Calculated properties

* LiCuMgGeS4 (space group I-4): HSE06+D3 theoretical band gap 2.98 eV
* AlCaHfLaO6 (space group P21): r2SCAN+U, at the ground state's structure estimated depth of Ce³⁺'s 5d level below the conduction band 0.40 eV
* Ba-Pd-Sn compound Ba2PdSn (space group Pmmn): r²SCAN density 5.78 g/cm³, cohesive energy 3.57 eV/atom, states at Fermi level 0.299 per eV per atom
* Bi4Se3Te3 (space group R3m): HSE06 with spin-orbit coupling theoretical band gap 0.16 eV
* CuNi3O5 (copper nickel oxide) (space group Cm): r²SCAN theoretical least direct gap 0.50 eV
* FNa3S (space group Pm-3m): r²SCAN shear modulus 29 GPa, Young's modulus 70 GPa
* Li2Zr3Sn3N (lithium zirconium tin nitride) (space group P63/mcm): PBEsol formation energy -0.83 eV per atom
* CaTe (calcium telluride) (space group P63/mmc), (10-10) surface: r2SCAN+rVV10 ionization energy 5.30 eV
* YPd2 (space group Fd-3m): r²SCAN magnetic moment 0.00 μB per atom
* Ni-Os-Pt-Zn compound Ni4OsPt10Zn (space group P4/mmm): r²SCAN density 18.10 g/cm³, energy above competing phases 52 meV/atom, cohesive energy 5.44 eV/atom, states at Fermi level 0.69 per eV per atom
* O32Sc8TlY7 (space group Cm): r²SCAN theoretical band gap 3.00 eV
* ZnGa2GeN4 (space group I-42m), (102) surface: r²SCAN surface energy 2.03 J/m²